Calculated properties

bromellite (BeO), B–F complex (BBe–FO), q = -2, point group C1 | RPBE at r2SCAN's lattice | bond length B-O (at the defect, 104-site cell, one k-point) 1.472 Å | bond length F-Be (the shortest at the defect, 104-site cell, one k-point) 1.503 Å